Crystal & Symmetry & Case & Method & Remark & Vacuum work function [eV] & experimental value \\
\hline
yttrium phosphide & Fm3̄m, cubic & (0 0 1) surface plane, 16.8 Å slab & PBE+SOC & - & 4.1 & - \\
ferrite (iron) & - & (0 0 1) surface plane, 15.6 Å slab & PBE & - & 3.9 & work function = 4.4 eV ((001) face, approximate value) \\
HfSeTe & P3m1, trigonal & 2D slab, N = 4 layers & optB88-vdW & doubtful & 4.9 & - \\
intermetallic Ru₂CoNi & Pmmm, orthorhombic & (1 1 0) surface plane, 8.4 Å slab & PBE & - & 5.1 & - \\